Crystal, Symmetry, experiment, Method, Result
Sc5Co2Bi intermetallic, "P4/mmm, no. 123", -, r²SCAN+rVV10, volumetric mass density 5.80 g/cm3; formation energy with respect to competing phases 5 meV per atom; E_coh per atom 4.60 eV atom⁻¹; electronic density of states at the Fermi level N(EF) 0.39 per eV per atom
Nb6CN2, "P312, no. 149", -, r²SCAN+rVV10, volumetric mass density 8.14 g/cm3; formation energy with respect to competing phases -19 meV per atom; E_coh per atom 7.39 eV atom⁻¹; electronic density of states at the Fermi level N(EF) 0.31 per eV per atom
Hf3Zr3TaOs2 intermetallic, "I4mm, no. 107", -, r2SCAN, volumetric mass density 12.77 g/cm3; formation energy with respect to competing phases 95 meV per atom; E_coh per atom 6.98 eV atom⁻¹; electronic density of states at the Fermi level N(EF) 0.90 per eV per atom
DyScRu4Si2C2, "Amm2, no. 38", -, r2SCAN, volumetric mass density 8.10 g/cm3; electronic density of states at the Fermi level N(EF) 0.348 per eV per atom
yttrium rhenium silicide YRe4Si2, "Cmmm, no. 65", -, r2SCAN, volumetric mass density 12.76 g/cm3; formation energy with respect to competing phases 37 meV per atom; E_coh per atom 6.71 eV atom⁻¹; electronic density of states at the Fermi level N(EF) 0.64 per eV per atom
calcium bismuth oxide Ca4Bi2O9, "P-3c1, no. 165", -, r2SCAN, volumetric mass density 5.53 g/cm3; formation energy with respect to competing phases 7 meV per atom; E_coh per atom 4.82 eV atom⁻¹
barium titanium oxide Ba3TiO5, "I4/mcm, no. 140", -, r2SCAN, volumetric mass density 5.64 g/cm3; formation energy with respect to competing phases -7 meV per atom; E_coh per atom 5.95 eV atom⁻¹
ErOs intermetallic, "Pm-3m, no. 221", -, PBEsol, volumetric mass density 16.08 g/cm3; formation energy with respect to competing phases 242 meV per atom; electronic density of states at the Fermi level N(EF) 1.20 per eV per atom
rhombohedral BaCN2, -, "BaCN2 (orthorhombic, Pn21a or Pnma): density = 3.11 g/cm³ (single crystal, X-ray density, X-ray diffraction)", r2SCAN, volumetric mass density 3.67 g/cm3; formation energy with respect to competing phases 52 meV per atom; E_coh per atom 5.69 eV atom⁻¹
CrB-type TaB, -, "density = 14.2 g/cm³ (orthorhombic, 298 K)", r2SCAN, volumetric mass density 14.19 g/cm3; formation energy with respect to competing phases -69 meV per atom; E_coh per atom 7.91 eV atom⁻¹; electronic density of states at the Fermi level N(EF) 0.20 per eV per atom
Ca2MgCdZr2Ti2O12, "P4_2, no. 77", -, r2SCAN, volumetric mass density 4.89 g/cm3; formation energy with respect to competing phases 51 meV per atom; E_coh per atom 6.31 eV atom⁻¹
gallium titanium oxide Ga2Ti7O6, "C2/m, no. 12", -, r2SCAN, volumetric mass density 5.34 g/cm3; formation energy with respect to competing phases -12 meV per atom; E_coh per atom 6.05 eV atom⁻¹; electronic density of states at the Fermi level N(EF) 0.33 per eV per atom
thallium beryllium indium fluoride Tl2BeIn4F8, "P-4n2, no. 118", -, r²SCAN+rVV10, volumetric mass density 5.44 g/cm3; formation energy with respect to competing phases 69 meV per atom; E_coh per atom 3.94 eV atom⁻¹
hafnium tantalum nitride Hf3TaN, "Pm-3m, no. 221", -, r2SCAN, volumetric mass density 13.86 g/cm3; formation energy with respect to competing phases 82 meV per atom; E_coh per atom 7.13 eV atom⁻¹; electronic density of states at the Fermi level N(EF) 0.50 per eV per atom
Ta2Be3Ge, P63/mmc, -, r2SCAN, volumetric mass density 10.45 g/cm3; formation energy with respect to competing phases -14 meV per atom; E_coh per atom 5.54 eV atom⁻¹; electronic density of states at the Fermi level N(EF) 0.21 per eV per atom
tungsten oxide WO3, "P31m, no. 157", "WO3 (P21/c): density = 7.16 g/cm³, cohesive energy = 2439.8 kJ/mol (atomisation enthalpy at 298 K)", r2SCAN, volumetric mass density 6.36 g/cm3; formation energy with respect to competing phases 13 meV per atom; E_coh per atom 6.42 eV atom⁻¹
titanium germanide Ti2Ge, "P-62m, no. 189", -, r2SCAN, volumetric mass density 5.74 g/cm3; formation energy with respect to competing phases -4 meV per atom; E_coh per atom 5.09 eV atom⁻¹; electronic density of states at the Fermi level N(EF) 0.54 per eV per atom
Zr2W3Si, P4332, -, r2SCAN, volumetric mass density 11.90 g/cm3; formation energy with respect to competing phases 162 meV per atom; E_coh per atom 6.92 eV atom⁻¹; electronic density of states at the Fermi level N(EF) 0.81 per eV per atom
Na2SrLa2ZrTi2O11, "P4bm, no. 100", -, r2SCAN, volumetric mass density 5.03 g/cm3; formation energy with respect to competing phases 64 meV per atom; E_coh per atom 6.34 eV atom⁻¹
HfTi2W intermetallic, "F-43m, no. 216", -, r2SCAN, volumetric mass density 10.67 g/cm3; formation energy with respect to competing phases 165 meV per atom; E_coh per atom 5.83 eV atom⁻¹; electronic density of states at the Fermi level N(EF) 1.30 per eV per atom
Ge2Si2O7, "C2, no. 5", -, r2SCAN, volumetric mass density 4.41 g/cm3; formation energy with respect to competing phases 188 meV per atom; E_coh per atom 5.57 eV atom⁻¹
yttrium protactinium carbide Y3Pa4C10, "C2/m, no. 12", -, r2SCAN, volumetric mass density 8.47 g/cm3; formation energy with respect to competing phases 65 meV per atom; E_coh per atom 7.13 eV atom⁻¹; electronic density of states at the Fermi level N(EF) 0.48 per eV per atom
TaW4 intermetallic, "C2/m, no. 12", -, r2SCAN, volumetric mass density 18.75 g/cm3; formation energy with respect to competing phases 17 meV per atom; E_coh per atom 8.03 eV atom⁻¹; electronic density of states at the Fermi level N(EF) 0.35 per eV per atom
titanium iron antimonide Ti2FeSb2, "P-6m2, no. 187", -, r2SCAN, volumetric mass density 7.01 g/cm3; formation energy with respect to competing phases 69 meV per atom; E_coh per atom 4.21 eV atom⁻¹; electronic density of states at the Fermi level N(EF) 0.27 per eV per atom
ScZrVOs3 intermetallic, "P4mm, no. 99", -, r2SCAN, volumetric mass density 13.24 g/cm3; formation energy with respect to competing phases 61 meV per atom; E_coh per atom 6.87 eV atom⁻¹; electronic density of states at the Fermi level N(EF) 0.28 per eV per atom
manganese titanium nitride MnTi3N4, "R-3m, no. 166", -, r2SCAN, volumetric mass density 5.44 g/cm3; E_coh per atom 6.13 eV atom⁻¹; electronic density of states at the Fermi level N(EF) 0.32 per eV per atom
titanium tantalum vanadium carbide TiTa2V2C3, "R-3m, no. 166", -, r2SCAN, volumetric mass density 9.62 g/cm3; formation energy with respect to competing phases 50 meV per atom; E_coh per atom 7.30 eV atom⁻¹; electronic density of states at the Fermi level N(EF) 0.27 per eV per atom
calcium antimonide CaSb, "P6_3/mmc, no. 194", -, r2SCAN, volumetric mass density 4.16 g/cm3; E_coh per atom 3.42 eV atom⁻¹; electronic density of states at the Fermi level N(EF) 0.007 per eV per atom
Pt4InSn intermetallic, "Cm, no. 8", -, r2SCAN, volumetric mass density 16.39 g/cm3; E_coh per atom 5.16 eV atom⁻¹; electronic density of states at the Fermi level N(EF) 0.207 per eV per atom
Cd5OS4, "P-4m2, no. 115", -, r²SCAN+rVV10, volumetric mass density 5.14 g/cm3; formation energy with respect to competing phases 37 meV per atom; E_coh per atom 3.03 eV atom⁻¹
Ti4Re2Co3Be intermetallic, "P4/mmm, no. 123", -, r2SCAN, volumetric mass density 9.39 g/cm3; formation energy with respect to competing phases 70 meV per atom; E_coh per atom 5.53 eV atom⁻¹; electronic density of states at the Fermi level N(EF) 0.42 per eV per atom
titanium tantalum carbide Ti3Ta5C4, "Pmc2_1, no. 26", -, r2SCAN, volumetric mass density 11.22 g/cm3; formation energy with respect to competing phases 21 meV per atom; E_coh per atom 7.73 eV atom⁻¹; electronic density of states at the Fermi level N(EF) 0.45 per eV per atom